Simulation summary

Mo6CoAg (Pm-3), +1.6% biaxial strain in the (001) plane by DFT (PBEsol) -> net spin moment 0.17 Bohr magnetons per atom
B2 MnAu (Pm-3m), +3% biaxial strain parallel to (111) by DFT (r2SCAN) -> net spin moment 0.00 Bohr magnetons per atom
Li3 O6 Tl1 V2 (Pc) by DFT (r2SCAN) -> net spin moment 0.17 Bohr magnetons per atom
Cr2 Cu1 Ga1 Se6 (R3), +1% [0001] uniaxial strain by DFT (r2SCAN) -> net spin moment 0.44 Bohr magnetons per atom